Simulation summary

- α-Al$_2$O$_3$ (space group #167), Al-site C next to Al-site Y, charge state -1: DFT-r2SCAN (remark: such values missed their lab check) initial-state O 1s binding-energy shift from the perfect crystal (one atom 1.1 Å from the defect's centre) 0.87 eV, initial-state O 1s binding-energy shift from the perfect crystal (one atom 1.8 Å from the defect's centre) 0.88 eV, initial-state O 1s binding-energy shift from the perfect crystal (one atom 2.1 Å from the defect's centre) -1.99 eV, initial-state O 1s binding-energy shift from the perfect crystal (one atom 2.3 Å from the defect's centre) 0.99 eV, initial-state O 1s binding-energy shift from the perfect crystal (one atom 2.4 Å from the defect's centre) -1.19 eV, initial-state O 1s binding-energy shift from the perfect crystal (one atom 2.6 Å from the defect's centre) -0.50 eV
- cubic CNb (space group #225), interstitial Cl atom, Cl kicks out one C and occupies its site, HCl and H$_2$ partial pressures of 1 bar each, neglecting compound formation: PBEsol on rescaled r2SCAN geometries (remark: not checked against measurements; the defect's cell may have distorted, which slightly raises its energy; the small cell strains the interstitial, raising its energy) log10 of the solubility in Cl atoms per host atom (100 °C) -106.5, log10 of the solubility in Cl atoms per host atom (400 °C) -60.8, log10 of the solubility in Cl atoms per host atom (800 °C) -39.5
- AlH$_3$(N(CH$_3$)$_3$) on the Al/Ru-terminated RuAl(110) surface: rev-vdW-DF2 shortest bond from adsorbate Al to surface Ru 2.54 Å, shortest bond from adsorbate Al to surface Al 2.88 Å, shortest bond from adsorbate H to surface Ru 1.68 Å, Al-N bond length within the adsorbate 2.11 Å, longest C-N bond length within the adsorbate 1.49 Å, longest Al-H bond length within the adsorbate 1.94 Å
- OsAl (space group Pm-3m), Br migration by the interstitial mechanism: RPBE on rescaled r2SCAN geometries (remark: not checked against measurements; the small cell strains the interstitial, raising its energy; the small cell strains the saddle, raising its energy) migration barrier for diffusion in three dimensions (without zero-point energy) 0.89 eV, migration barrier for diffusion in three dimensions (with zero-point energy from r2SCAN) 0.88 eV
- Cu2O (space group Pn-3m), Cl on O's site, net spin 0 μB at charge +1 and 1 μB at charge 0: HISS (remark: it has rearranged away from the named sites; one charge is never the lowest (negative U); this method missed its lab check) transition level above valence band (+1/0) 2.24 eV, transition level below conduction band (+1/0) 0.61 eV
- NiSi (space group Pnma), As-N pair (As on Si's site and N off-centre on a vacant Ni site), MnP type structure, 96-site supercell, 4.15 Å apart, on lattice sites 3.48 Å apart, sharing no host neighbours, N beside 3 Si and 1 Ni: DFT-r2SCAN shortest N-Si distance 1.80 Å, displacement of N off the lattice site 1.03 Å
- the aqueous cleavage of the Zn-O bond of Zn(OH)(H2O)2-OZn(OH)(H2O)2 (a cluster model of an oxide of In, Ga, Zn or Sn, such as IGZO or ITO) by H2PO4⁻, 3 further explicit waters, etchant at 1 mol/L, a path on which the metal first binds the new group: B3LYP-D4/C-PCM (remark: this method missed its lab check; the metal has fewer neighbors than in many solids, so may react far more easily than its film; the metal may hold too few waters; ωB97M-V's barriers on metals are below measured ones; forms with a further bridge, which can be much lower, were left out) Gibbs energy rise at 25 °C (between the two points that set ωB97M-V's barrier) 19.6 kJ/mol
- alpha-PdCl$_2$(110), reaction Pd* + Cl* + HI(g) → PdI* + HCl(g) at a top Pd atom (originally bonded to 4 Cl), 1.55 nm² surface cell: r2SCAN+rVV10 (remark: not checked against measurements) reaction energy of the ligand's uptake -0.59 eV
- bixbyite-structure Y$_2$O$_3$(111) carrying 3.1 bridging F per square nanometre after fluorination, recoil ejection of O from the surface, PKA: O with 4 O–Y bonds to the surface, depth from topmost atom: 1.78 Å, E$_{PKA}$ = 12.23 eV, direction: outward normal, cell: 1.94 nm², temperature: 0 K, one trajectory: r2SCAN molecular dynamics force pulling the O back (at 40.02 fs) 1.25 eV/Å, force pulling the O back (at 49.1 fs) 0.97 eV/Å, force pulling the O back (at 59.05 fs) 0.63 eV/Å, force pulling the O back (at 69.78 fs) 0.46 eV/Å
- 1L WSe$_2$ covered by amorphous HfO$_2$, W atom (bonded to 5 Se at 2.49 to 2.54 Å and 1 W at 3.09 Å; 2.5 Å from the defect's centre; 3.1 Å into the monolayer WSe2 from the other interface) at a Se vacancy (charge -1; spin moment 1 μB; 1.6 Å into the monolayer WSe2 from the interface) in a stack: PBEsol ΔSCF on HSE06+D3(BJ) geometries (remark: atoms' shifts narrowly missed their lab check; one small model of the interface) initial-state part of the W 4f shift (relative to the same atom without the defect) -0.62 eV, final-state (screening) part of the W 4f shift (relative to the same atom without the defect) -0.04 eV
- hexagonal GaN (space group #186), Cd substituting for Ga at an a-type threading edge dislocation (TED), Burgers vector 1/3⟨11-20⟩, line along [0001], glide plane (1-100), core structure: 5/7 ring, one defect per 10.4 Å of line: DFT-r2SCAN (remark: this method missed its lab check in Si) binding energy to the dislocation (positive if they attract, Fermi level 1.14 eV above the valence band) 1.54 eV, binding energy to the dislocation (positive if they attract, Fermi level 1.99 eV above the valence band) 1.40 eV
- amorphous Ga-Zn oxide (Ga:Zn = 2:1), O atom (bonded to 1 Ga and 2 Zn; 2.78 Å from the defect) at an O vacancy (charge +2; the missing O was bonded to 2 Ga and 1 Zn; nearest metals Zn at 2.2 Å, Ga at 2.7 Å, Ga at 3.3 Å, Ga at 3.5 Å and Zn at 3.5 Å): HSE06 on r2SCAN geometries (remark: such values missed their lab check; a learned potential made the glass) quadrupole coupling C_Q of ¹⁷O 5.23 MHz
- Ni2Al3-on-Ni2Al3(10-11) thermal ALD (Al-terminated starting surface, NiCl2 pulse, then AlCl3 pulse, then H2 pulse), doses: 10 Pa for 2 s then 100 Pa for 10 s then 100 Pa for 10 s, with 5 s purges: a mean-field microkinetic model on RPBE//rev-vdW-DF2 (worse than guessing on published processes) (remark: this model missed its lab check; growth may be false or begin too cold, as the functionals may put it too far downhill; growth from the precursor alone may be false; no growth of Ni2Al3) net Al growth per cycle (400 °C) 0.00 atoms/nm², net Ni growth per cycle (400 °C) 0.059 atoms/nm²
- anatase O$_2$Ti, Ti-site Y next to Ti-site Y, charge -1, spin 1/2, about C1 symmetry, nucleus: O with 3 Ti at 1.93 to 1.97 Å, 2.76 Å from the atom with the most spin, mean of 2 alike: DFT-HSE06 net p spin on the atom (in its PAW sphere) 0.018 electrons
- the reactant complex of the gas-phase protolysis MoH(CH3O)Cp2 + CH3OH → Mo(CH3O)2Cp2 + H2, singlet: PW6B95-D3(BJ)//ωB97X-D3(BJ) (remark: not checked against measurements) enthalpy at 298 K relative to the separated reactants -45.0 kJ/mol
- an O vacancy with added S near the interface of Al2O3 on GaN(0001), 0.8 Å into the amorphous Al2O3 from interface 1, the Ga face, (0001), of GaN against Al2O3: HISS (remark: one site in one model; a lower structure may be missing; includes a wider rearrangement of the stack; not checked against measurements) binding energy (positive if bound) relative to a free S atom (charge +2 before and after) 1.86 eV, binding energy (positive if bound) relative to a free S atom (Fermi level at the VBM of GaN) 1.86 eV
- cubic AlRh (space group #221), Li diffusion via vacancies, substituting for Rh, as a complex with a vacant Rh site: optB86b-vdW on r2SCAN geometries (remark: the same calculation in r2SCAN missed its lab check; an upper bound) activation energy of diffusion at a fixed vacancy concentration 3.27 eV
- t-HfO$_2$ (101) slab in vacuum (P42/nmc, 6 cation layers), indexed on a 3.6 × 3.6 × 5.2 Å cell, with 2 H2O taken up on each face, doped with 2 N for O and 1 O vacancy per 45 Å² cell, dopants in the second cation layer at the face with the lower vacuum level before doping: r2SCAN+rVV10 (remark: not checked against measurements; includes the doped film's leaving its phase; sensitive to the arrangement of H; the k-mesh can miss a band edge) ionisation energy (face with the higher vacuum level before doping) 6.93 eV, ionisation energy (face with the lower vacuum level before doping) 6.67 eV, electron affinity (face with the higher vacuum level before doping) 3.10 eV, electron affinity (face with the lower vacuum level before doping) 2.84 eV, theoretical band gap (counting any surface states) 3.8 eV
- a-Ga-Zn-O (cation ratio Ga:Zn = 5:1), Ga atom (bonded to 4 O; 3.50 Å from the defect) at an O vacancy (charge 0; the missing O was bonded to 2 Ga and 1 Zn; nearest metals Ga at 1.6 Å, Ga at 1.7 Å, Zn at 2.6 Å, Ga at 3.0 Å and Ga at 3.3 Å): LAK on r2SCAN geometries (remark: such values missed their lab check; a learned potential made the glass) quadrupole coupling C_Q of ⁷¹Ga -7.6 MHz
- HfZrO4 (space group Pc), La on Zr's site next to Sr on Hf's site, polar orthorhombic phase, Hf and Zr in alternate (001) planes, charge 0, spin 1/2, about C1 symmetry, nucleus: Zr with 7 O at 2.11 to 2.19 Å, 2.14 Å from the atom with the most spin: PBEsol on HSE06 geometries (remark: the defect's images may have set the spin's place) quadrupole coupling eQVzz/h of ⁹¹Zr 8.72 MHz, net spin on the atom (in its Voronoi cell) -0.005 electrons
- RuCl2(CO)3* → RuCl2(CO)2* + CO* on NH/Ru(0001) (NH precoverage = 7.9 nm⁻²), 1.02 nm² of surface per periodic cell: harmonic transition-state theory on r2SCAN+rVV10//rev-vdW-DF2 (remark: the same calculation in rev-vdW-DF2 missed its lab check on clean surfaces' barriers; the barrier may be too high, as the path starts above the reactants' lowest state; the layer rearranges into a higher form than its reference, and a lower one may exist; may be too fast, as any rise to the separated fragments isn't counted) log10 of the reaction probability per collision from the gas (300 °C, if the layer doesn't block it) 0.0
- AlN(10-10) with one OH on each top Al and one H on each top N, recoil ejection of Al from the surface, aluminum at a depth of 3.09 Å from the slab's highest atom, attached through 4 Al–N bonds, recoiling perpendicularly outward, 0 K, 0.93 nm² cell: DFT-r2SCAN mean length of its Al-N bonds to the surface (before the kick) 1.88 Å, Bader charge of the kicked Al (before the kick) 2.40 e, mean Bader charge of the N bonded to it (before the kick) -2.23 e
- water-induced rupture of the Ge–Ge bond in the model germanium cluster GeH(OH)$_2$-GeH$_3$ with the aid of NH$_3$ in aqueous medium, 3 additional explicit water molecules, 1 M etchant, associative mechanism: ωB97M-V/C-PCM//B3LYP-D4 (remark: this method missed its lab check; the change with temperature is unreliable; ωB97M-V's barriers for Ge and SiGe are far above those from measured etch rates) log10 of the Eyring rate per bond in s⁻¹ (80 °C, 1 mol/L of etchant) -3.3
- an extra Ta atom in amorphous Ni50Ta50, relaxed from the largest voids, mean over sites: PBEsol on r2SCAN geometries (remark: not checked against measurements; a learned potential made the glass; some hops don't start from their lowest state) solution energy at the easiest hop's saddle (against bulk Ta) 2.32 eV
- a-InGaZnO (In:Ga:Zn = 1:2:1), In atom (neighbours O at 2.08, 2.12, 2.22, 2.26 and 2.34 Å; nearest metal Ga at 2.98 Å; 3.16 Å from the defect) at an O vacancy holding one H (charge 0; as H on metal; the missing O was bonded to 2 In and 1 Ga; nearest metals Ga at 2.0 Å, In at 2.1 Å, In at 2.2 Å, In at 3.2 Å and Zn at 3.3 Å): LAK on r2SCAN geometries (remark: a learned potential made the glass; it may ionize in a larger cell; this form is never the stable one in HSE06) net s spin on the atom (in its PAW sphere) 0.035 electrons, net p spin on the atom (in its PAW sphere) 0.016 electrons, net d spin on the atom (in its PAW sphere) 0.003 electrons
- gaseous ScCl2(OSiMe3), name: dichloro(trimethylsiloxo)scandium: B2GP-PLYP-D3(BJ)//ωB97X-D3(BJ) (remark: not checked against measurements) vertical ionization energy 10.38 eV, adiabatic ionization energy 9.32 eV, vertical electron affinity 1.02 eV, adiabatic electron affinity 1.32 eV, anion vertical detachment energy 1.64 eV
- cubic HfN (space group #225), Sb diffusion via vacancies, substituting for N, as a complex with a vacant N site: DFT-r2SCAN (remark: not checked against measurements; activation energies built on it missed their lab check) migration barrier (in all three dimensions) 3.21 eV, top of the highest hop in which the guest moves (above the lowest guest-vacancy pair) 3.05 eV
- a-InGaZnO (In:Ga:Zn = 1:1:4), Zn atom (bonded to 4 O at 1.91 to 2.08 Å), pristine, quenched model 6: r2SCAN with semicore states (remark: such values missed their lab check; a learned potential made the glass) quadrupole coupling C_Q of ⁶⁷Zn 23.1 MHz
- bilayer of BiTeBr (Te-Bi-Br from the bottom) in AbC AcB stacking, bottom-up stacking notation, uppercase anions: rev-vdW-DF2 (remark: not checked against measurements; sensitive to the choice of valence shells) interlayer spacing between the facing atomic planes 3.098 Å
- third TS in the Si-N bond-breaking reaction between HF$_2$⁻(aq) and the SiCN model cluster SiF$_3$-NHSi(CH$_3$)$_3$, 3 further explicit waters, etchant at 1 mol/L, associative path; at this point: Si-O forms: ωB97M-V/SMD//B3LYP-D4 Si-N Wiberg bond order (bond to the leaving group) 0.51, intrinsic atomic orbital charge on the central Si 2.04 e, intrinsic atomic orbital charge on the leaving N -0.95 e, Si-O Wiberg bond order (forming bond) 0.04
- a-InGaZnO (In:Ga:Zn = 2:3:1), O atom (bonded to 2 In and 1 Ga; 3.47 Å from the defect) at an O vacancy holding one H (charge +1; as H on metal; the missing O was bonded to 2 In and 2 Ga; nearest metals Ga at 1.9 Å, Ga at 2.2 Å, In at 2.4 Å, In at 2.4 Å and Zn at 3.5 Å): HSE06 on r2SCAN geometries (remark: such values missed their lab check; a learned potential made the glass) quadrupole coupling C_Q of ¹⁷O 6.50 MHz
- bare TiN(100) surface, surface Ti atom (bonded to 5 N, and to N of the adsorbate; level with the adsorbate-free surface's top heavy atom; one of 2 alike) beside the adsorbed product of the step Zr(NMe2)4 → Zr(NMe2)3* + NMe2*, adsorbed at an areal density of 0.86/nm²: r2SCAN on r2SCAN+rVV10 geometries (remark: the program warned about the relaxation's electronic state; the product may have lower forms) Bader charge of Ti (ground state) 1.80 e, Bader charge of Ti (with the core hole, counting its charge) 1.43 e, range of the initial-state Ti 2p3/2 shifts over the like atoms (highest less lowest) 0.06 eV